Calculations on IrCoB<sub>2</sub> (space group Pmc2<sub>1</sub>) with r2SCAN, from the optical spectrum yield a plasma energy of the free electrons of 1.71 eV.